First-principles data

The reaction [C7H6O]* + Ru(tmm)(CO)3 → [C7H6O]Ru(tmm)(CO)2* + CO (Ru(tmm)(CO)3 = tricarbonyl(trimethylenemethane)ruthenium) at a full inhibitor layer of benzaldehyde (bound by benzaldehyde → benzaldehyde*; 2.2 per nm²) on bare TiN(100) slab (lateral cell area 1.78 nm², under 10 Pa of gas) was studied in transition-state theory on r2SCAN+rVV10 (remark: not checked against measurements; a higher saddle may lie on the way; an unconfirmed saddle; other bonds change too; with estimated vibrations), where its Arrhenius activation energy of the reaction from the adsorbed state (250 °C) equals 1.73 eV, its log10 of the prefactor of the reaction from the adsorbed state in s⁻¹ (250 °C) equals 13.1, its log10 of the rate constant of the reaction from the adsorbed state in s⁻¹ (250 °C) equals -3.6 and its log10 of the reaction probability per collision (250 °C) equals -18.1.

Within transition-state theory on r2SCAN+rVV10, the reaction C2H6ClSi* + H2 → C2H7ClSi + H* at a full inhibitor layer of dichlorodimethylsilane (bound by SiMe2Cl2 + H* → SiC2H6Cl* + HCl; 2.8 per nm²) on amorphous SiO$_2$ film surface with an areal OH density of 4.1/nm² (lateral cell area 1.45 nm², under 10 Pa of gas) (remark: this method missed its lab check on layers' densities and losses; one patch of a glass that a learned potential made; the slab has a lower form) is found to have a Arrhenius activation energy of the reaction from the adsorbed state (250 °C) of 2.51 eV, a log10 of the prefactor of the reaction from the adsorbed state in s⁻¹ (250 °C) of 9.9, a log10 of the rate constant of the reaction from the adsorbed state in s⁻¹ (250 °C) of -14.3, a log10 of the reverse rate constant in s⁻¹ (250 °C) of -2.1 and a log10 of the reaction probability per collision (250 °C) of -27.2.

Within transition-state theory on rev-vdW-DF2//r2SCAN+rVV10, the reaction TiBr4 → TiBr3* + Br* at a full inhibitor layer of butanethiol (bound by BuSH → C4H9S* + ½ H2; 6.1 per nm²) on Cu (111), bare (lateral cell area 1.48 nm², under 10 Pa of gas) (remark: not checked against measurements; an inhibitor lifts off the surface, over an unknown barrier; from a constrained structure, not a true saddle; includes a rearrangement of the surface; the inhibitors move aside, over an unknown barrier; the top may be a constrained point on the way into the layer; with estimated vibrations) is found to have a Arrhenius activation energy of the reaction from the adsorbed state (400 °C) of 2.46 eV, a log10 of the rate constant of the reaction from the adsorbed state in s⁻¹ (400 °C) of -6.2 and a log10 of the reaction probability per collision (400 °C) of -20.3.

Within transition-state theory on r2SCAN+rVV10, the reaction O-H* + InMe3 → O-InMe2* + CH4 (InMe3 = trimethylindium) at a full inhibitor layer of butanethiol (bound by BuSH + OH* → C4H9S* + H2O; 3.3 per nm²) on amorphous HfO$_2$ film surface with an areal OH density of 6.7/nm² (lateral cell area 1.19 nm², under 10 Pa of gas) (remark: not checked against measurements; one patch of a glass that a learned potential made; with estimated vibrations) is found to have a Arrhenius activation energy of the reaction from the adsorbed state (250 °C) of 0.65 eV, a log10 of the prefactor of the reaction from the adsorbed state in s⁻¹ (250 °C) of 13.2, a log10 of the rate constant of the reaction from the adsorbed state in s⁻¹ (250 °C) of 6.9, a log10 of the reverse rate constant in s⁻¹ (250 °C) of -6.7, a Arrhenius activation energy of desorption of the gaseous product (250 °C) of 0.03 eV and a log10 of the prefactor of desorption of the gaseous product in s⁻¹ (250 °C) of 12.9.

Within transition-state theory on rev-vdW-DF2//r2SCAN+rVV10, the reaction [C4H9S]* + WCl5 → Cl* + [C4H9S]WCl4 at a full inhibitor layer of butanethiol (bound by BuSH → C4H9S* + ½ H2; 6.1 per nm²) on W (110), bare (lateral cell area 1.48 nm², under 10 Pa of gas) (remark: not checked against measurements; a higher saddle may lie on the way; an inhibitor lifts off the surface, over an unknown barrier; from a constrained structure, not a true saddle; includes a rearrangement of the surface; the adsorbed precursor is ionized, so this holds only at about one per cell; the top may be a constrained point on the way into the layer; with estimated vibrations) is found to have a Arrhenius activation energy of the reaction from the adsorbed state (400 °C) of 2.74 eV and a log10 of the rate constant of the reaction from the adsorbed state in s⁻¹ (400 °C) of -7.9.

Within transition-state theory on r2SCAN+rVV10, the reaction MoCl5 → MoCl4* + Cl* on Ru(0001), with a quarter layer of O in hcp hollows (2×2) (1.01 nm² cell, gas at 10 Pa) (remark: this method missed its lab check on sticking probabilities) is found to have a Arrhenius activation energy of the reaction from the adsorbed state (250 °C) of 0.04 eV, a log10 of the prefactor of the reaction from the adsorbed state in s⁻¹ (250 °C) of 12.6, a log10 of the rate constant of the reaction from the adsorbed state in s⁻¹ (250 °C) of 12.2, a log10 of the reverse rate constant in s⁻¹ (250 °C) of 6.3 and a log10 of the reaction probability per collision (250 °C) of 0.0.